Computed values

Task: estimate the HSE06 on r2SCAN geometries result for an In atom (bonded to 5 O and 1 H; to 5 O without the defect; 2.11 Å from the defect) at an O vacancy holding two H (charge +2; as one H on metal and a hydroxyl; the missing O was bonded to 3 In and 1 Ga; nearest metals Ga at 1.9 Å, In at 2.3 Å, In at 2.4 Å, In at 2.6 Å and In at 3.5 Å) in low-density a-InGaZnO4 (ρ = 5.53 g/cm³) (remark: such values missed their lab check, which had only other elements; a learned potential made the glass; includes a lasting rearrangement of the glass).
Answer: ¹¹⁵In NMR quadrupolar coupling parameter C_Q 260 MHz

Task: estimate the HSE06 ΔSCF on r2SCAN+rVV10 geometries result for a surface O atom (bonded to Si, and to Hf of the adsorbate; 0.4 Å below the adsorbate-free surface's top heavy atom) beside the adsorbed product of the step Hf-O-H* + ZnEt2 → Hf-O-ZnEt* + C2H6 (earlier: HfCl4 binds at O-H and loses Cl as HCl, then H2O replaces the grafted group's Cl with OH, releasing HCl (three times)) on α-cristobalite SiO2(101) surface with 4.9 single silanol groups per nm² (adsorbate coverage of 0.61 per nm²) (remark: its lab check passed, but had no case like this; the product may have lower forms).
Answer: O 1s BE (vs. E_vac of the adsorbate-free surface, one-point calibration to experiment) 537.19 eV and binding energy offset of the oxygen 1s photoemission peak from the substrate's own peak -0.76 eV

Q: What does HSE06 give for the point defect Sn_Al in aluminum nitride (AlN) (total magnetic moment 1 μB for q = 0 and 0 μB for q = -1) (remark: one charge is never the lowest (negative U))?
A: The trap level Et − Ev (0/-) is 4.33 eV and the trap depth Ec − Et (0/-) is 1.26 eV.

Task: estimate the r2SCAN result for the point defect Ca_C in 4H-SiC (space group P63mc) (2b site, CN = 4 (Si), d_avg = 1.88 Å) (remark: this charge state isn't settled).
Answer: shortest Ca–C separation, defect charge 0 2.23 Å and Ca displacement from the ideal lattice site, charge state 0 1.49 Å

Task: estimate the r2SCAN ΔSCF on r2SCAN+rVV10 geometries result for an O atom (in C3H2CoNO4; bonded to C; one of 3 alike) of reacted Co(CO)3(NO) (turned into C3HCoNO4 (with H from the slab, on H and Ru)) on H/Ru(0001) (1 ML, fcc hollow) (adsorbate coverage of 0.99 per nm²) (remark: not checked against measurements; other products may be lower).
Answer: initial-state term of ΔEB(O 1s) relative to O attached to C in Co(CO)3(NO) gas, after adding the work function Φ of the adsorbate-free surface 0.40 eV

Task: estimate the r2SCAN ΔSCF on r2SCAN+rVV10 geometries result for a Si atom (in H2ISi; bonded to 2 H and I, and to N of the surface) of the adsorbed product of the step N-H* + SiH2I2 → N-SiH2I* + HI on β-Si3N4(0001) with 6.0 NH2 and 6.0 NH per nm² (coverage 0.67 per nm²) (remark: not checked against measurements; the product may have lower forms).
Answer: Si 2p3/2 core-electron binding energy shift (ΔCEBE) from Si attached to 2 H and 2 I in an isolated SiH2I2 molecule -2.36 eV, initial-state effect on the Si 2p3/2 XPS shift from Si bound to 2 H and 2 I in the free SiH2I2 molecule -1.63 eV and screening part of the silicon 2p3/2 core-level shift measured from Si with 2 H and 2 I bonded neighbours in SiH2I2 vapour -0.73 eV

Q: What does PBEsol ΔSCF on r2SCAN+rVV10 geometries give for a surface Hf atom (bonded to 6 O, and to N of the adsorbate; 0.9 Å below the adsorbate-free surface's top heavy atom) beside reacted SiH2(NHtBu)2 (split into C4H12NSi (on Hf and O) and C4H10N (on Hf)) on pristine (-111) facet of m-HfO2 (adsorbate coverage of 0.76 per nm²) (remark: its lab check passed, but had no case like this; its calibration, in a metal, may not carry over; other products may be lower; less sure for a transition metal in a compound)?
A: The Hf 4f7/2 BE (vs. E_vac of the adsorbate-free surface, one-point calibration to experiment) is 21.49 eV.

Task: estimate the rev-vdW-DF2 result for the reaction Ni(CH3CH(CH2)NCHCHNCH(CH3)CH3)(iPr-dad)* → Ni(iPr-dad)* + CH3CH(CH2)NCHCHNCH(CH3)CH3* on Ni-terminated δ-Ni2Si(100) (axes b < a < c) (iPr-dad: 1,4-diisopropyl-1,4-diazabutadiene) (remark: this method missed its lab check; the barrier may be too low, as DFT didn't follow the whole path).
Answer: barrier height from the adsorbed reactant to the transition state 0.34 eV

Task: estimate the B2GP-PLYP-D3(BJ)//ωB97X-D3(BJ) result for gaseous MoFCl (name: chlorofluoromolybdenum) (remark: not checked against measurements).
Answer: ionisation energy (vertical) 8.93 eV, ionization energy (adiabatic) 8.67 eV, EA (vertical) 1.12 eV, AEA 1.89 eV and vertical photodetachment energy of the anion 2.37 eV

Task: estimate the CCSD(T) with measured sublimation enthalpies result for the reaction MoO2F2(g) + 8/3 BH3(g) → Mo(s) + 2/3 BF3(g) + 2 BH2OH(g) + H2(g).
Answer: reaction enthalpy at 298 K -6.43 eV

Q: What does HSE06 on r2SCAN geometries give for an O atom (bonded to 2 Ga and 2 Zn; 2.75 Å from the defect) at interstitial H (charge -1; as H on metal; nearest metals Zn at 1.6 Å, Ga at 2.6 Å, Zn at 2.6 Å, Zn at 3.0 Å and Ga at 3.1 Å) in amorphous Ga-Zn-O with Ga:Zn = 1:1 (remark: such values missed their lab check; a learned potential made the glass; usually not the lowest form at this charge)?
A: The oxygen-17 quadrupolar coupling C_Q is -3.73 MHz.

Q: What does rev-vdW-DF2 on r2SCAN+rVV10 geometries give for the reaction Si-C + NH3 → Si-NH2 + H-C of one molecule with one Si-C bond in H-free amorphous silicon oxycarbide with 9 at.% C (Si42C10O64 model) (for a single site chosen for its low-energy transition state, bond length 1.94 Å, the Si under attack bound to 3 O and 1 C and the departing C to 4 Si, Si–C–Si angles to the bond 106°, 110° and 114°) (remark: the same calculation in r2SCAN+rVV10 missed its lab check on reaction energies; the glass is a bond-switching model)?
A: The reaction energy ΔE referenced to the isolated molecule and the bare glass, negative if favorable is -0.44 eV.

Task: estimate the RPBE//rev-vdW-DF2 result for the reaction SiCl2F* → SiClF* + Cl* on Si-terminated C49-TiSi2(021) (axes a < c < b) (remark: the barrier may be too low, as DFT didn't follow the whole path).
Answer: barrier height from the adsorbed reactant to the transition state 0.51 eV

Task: estimate the r2SCAN+rVV10 result for a polar o-phase (Pca21) ZrO2 (110) film with 8 layers of metal ions and vacuum on both sides (polar direction c, strained +3% along both in-plane directions, no surface passivation) (remark: not checked against measurements).
Answer: cation Bader charge averaged over cation layer 1 on both sides (layer 1 = outermost) 2.59 e, cation Bader charge averaged over cation layer 2 on both sides (layer 1 = outermost) 2.67 e, cation Bader charge averaged over cation layer 3 on both sides (layer 1 = outermost) 2.68 e and cation Bader charge averaged over cation layer 4 on both sides (layer 1 = outermost) 2.68 e

Task: estimate the DD-r2SCAN result for the (Ag_Si + H_i) complex in Si (total magnetic moment 1 μB for q = +1 and 2 μB for q = 0) (remark: the spin is unsure).
Answer: trap level Et − Ev (+/0) 0.18 eV and trap depth Ec − Et (+/0) 0.97 eV

Q: What does B2GP-PLYP-D3(BJ)//ωB97X-D3(BJ) give for gas-phase MoClBr3 fragmenting into MoBr3 and atomic chlorine (remark: not checked against measurements)?
A: The bond dissociation energy at 0 K is 3.59 eV.